First-principles data

[RPBE//r2SCAN+rVV10] amorphous SiO₂ surface with 4.1 OH groups per square nanometer, reaction O-H* + SiH3Me → O-SiH2Me* + H2 (first ligand exchange), computational cell spanning 1.45 nm^2 (remark: r2SCAN+rVV10 missed its lab check on barriers; one patch of a glass that a learned potential made): activation energy from the adsorbed state = 1.68 eV, ETS relative to the separated reactants = 1.81 eV, activation barrier for the reverse reaction, starting from the adsorbed products = 2.30 eV, overall energy barrier including desorption (largest rise from any state to a subsequent one) = 1.81 eV
[RPBE//r2SCAN+rVV10] bare Si(100), with buckled dimers (p(2×2)), reaction SiMe3Cl → SiMe3* + Cl* (dissociative adsorption), 1.18 nm² cell (remark: r2SCAN+rVV10 missed its lab check on barriers): activation energy from the adsorbed state = 0.45 eV, transition state energy with respect to the isolated reactants = 0.48 eV, reverse barrier height Eb,rev = 1.73 eV, maximum uphill energy along the reaction pathway, from any state to any later one = 0.48 eV